With r2SCAN+rVV10, we obtain for the etch step *Co + *F → CoF(g) (the Co is an adatom, and takes F from the terrace) on Co(0001) with 1.2 F per nm² on its terrace (0.84 nm² cell) a Co-F distance at the transition state (a bond that the reaction forms) of 2.28 Å, a Co-F distance at the transition state (a bond that the reaction breaks, shortest of 3) of 2.15 Å, a Co-F distance at the transition state (a bond that the reaction breaks, longest of 3) of 4.01 Å and a lower bound on the transition state's imaginary frequency of 62 cm-1.